silicon, bismuth–carbon complex (Bi_Si–C_Si), charge 0, spin 1/2, about C3v symmetry, nucleus: Bi with 1 C at 2.60 Å and 3 Si at 2.65 Å, part of the defect, 2.6 Å from the atom with the most spin | r²SCAN on HSE06 geometries (remark: the isotropic part lacks core polarization) | Fermi contact hyperfine coupling of ²⁰⁹Bi 7005 MHz | anisotropic ²⁰⁹Bi hyperfine constant b (A∥ = a + 2b) 22.1 MHz